Simulation summary

Compound & Symmetry & Theory & Result \\
\hline
fergusonite lutetium niobate & - & r2SCAN & average Bader charge of Lu 2.28 e; average Bader charge of Nb 2.81 e; average Bader charge of O -1.27 e \\
trigonal Bi1 La3 S2 & P-3m1 & r2SCAN+rVV10 & average Bader charge of La 1.55 e; average Bader charge of Bi -1.53 e; average Bader charge of S -1.56 e \\
rhombohedral Co1 Mn1 & R-3m & r2SCAN & average Bader charge of Mn 0.18 e; average Bader charge of Co -0.18 e \\
monoclinic As2 Co1 Mg1 O7 & P21/c & r2SCAN+U & average Bader charge of Mg 1.78 e; average Bader charge of Co 1.47 e; average Bader charge of As 2.88 e; average Bader charge of O -1.29 e \\
tetragonal Fe1 Ge1 Y1 & I4/mmm & r2SCAN & average Bader charge of Y 1.51 e; average Bader charge of Fe 0.04 e; average Bader charge of Ge -1.55 e \\
tetragonal Hg1 Te2 Zn1 & P-4m2 & r2SCAN+rVV10 & average Bader charge of Hg 0.16 e; average Bader charge of Zn 0.60 e; average Bader charge of Te -0.38 e \\
CrSbO4 & I41md & r2SCAN+U & average Bader charge of Cr 1.94 e; average Bader charge of Sb 3.10 e; average Bader charge of O -1.26 e \\
tetragonal Ac2 O5 Pd1 Ra1 & P4/mbm & r2SCAN & average Bader charge of Ra 1.59 e; average Bader charge of Pd 0.71 e; average Bader charge of Ac 2.21 e; average Bader charge of O -1.34 e \\
CaY6S8 & Fm-3m & r2SCAN & average Bader charge of Ca 1.45 e; average Bader charge of Y 1.84 e; average Bader charge of S -1.56 e \\
Ba6SbP2Cl3 & C2/m & r2SCAN+rVV10 & average Bader charge of Ba 1.37 e; average Bader charge of Sb -1.80 e; average Bader charge of P -1.90 e; average Bader charge of Cl -0.88 e \\
monoclinic Ni1 P3 W2 & C2/m & r2SCAN & average Bader charge of W 1.02 e; average Bader charge of Ni 0.18 e; average Bader charge of P -0.74 e \\
tetragonal Ge2 Pt7 Sn2 Y1 & I4/mmm & r2SCAN & average Bader charge of Y 1.78 e; average Bader charge of Pt -0.70 e; average Bader charge of Sn 0.85 e; average Bader charge of Ge 0.72 e \\
monoclinic C18H14N2 & P21 & r2SCAN+rVV10 & average Bader charge of C 0.08 e; average Bader charge of H 0.08 e; average Bader charge of N -1.30 e \\
tetragonal Ga1 Rh2 Sn1 Sr1 & P4/nmm & r2SCAN & average Bader charge of Sr 1.41 e; average Bader charge of Rh -0.94 e; average Bader charge of Ga 0.28 e; average Bader charge of Sn 0.19 e \\
tetragonal Ag2 La1 Sc2 & P4/mbm & r2SCAN & average Bader charge of La 0.77 e; average Bader charge of Sc 1.35 e; average Bader charge of Ag -1.74 e \\
Ag2Cr2TiS6 & P-31m & r2SCAN & average Bader charge of Ag 0.55 e; average Bader charge of Cr 1.39 e; average Bader charge of Ti 1.88 e; average Bader charge of S -0.96 e \\
rhombohedral Ca2 Fe2 Ni15 & R-3m & r2SCAN & average Bader charge of Ca 1.36 e; average Bader charge of Fe 0.46 e; average Bader charge of Ni -0.24 e \\
orthorhombic Ca3 Ir1 Si3 & Cmcm & r2SCAN & average Bader charge of Ca 1.34 e; average Bader charge of Ir -1.75 e; average Bader charge of Si -0.76 e \\
monoclinic Cs2 Hg2 Mg1 Te4 & C2/m & r2SCAN+rVV10 & average Bader charge of Cs 0.76 e; average Bader charge of Mg 1.63 e; average Bader charge of Hg 0.12 e; average Bader charge of Te -0.85 e \\
Y2CoSb & P21/m & r2SCAN & average Bader charge of Y 1.55 e; average Bader charge of Co -1.46 e; average Bader charge of Sb -1.64 e \\
cubic Ag1 F6 Pd1 Rb2 & Fm-3m & r2SCAN & average Bader charge of Rb 0.92 e; average Bader charge of Ag 1.00 e; average Bader charge of Pd 1.44 e; average Bader charge of F -0.71 e \\
monoclinic Au1 La1 Pd1 Sn2 & P21/m & r2SCAN & average Bader charge of La 1.59 e; average Bader charge of Pd -1.04 e; average Bader charge of Au -0.92 e; average Bader charge of Sn 0.18 e \\
tetragonal Al1 Ga2 Ta1 & I4/mmm & r2SCAN & average Bader charge of Ta -0.08 e; average Bader charge of Ga -0.39 e; average Bader charge of Al 0.87 e \\
tetragonal Ge2 Zn1 Zr1 & P4/nmm & r2SCAN & average Bader charge of Zr 1.49 e; average Bader charge of Zn 0.05 e; average Bader charge of Ge -0.77 e \\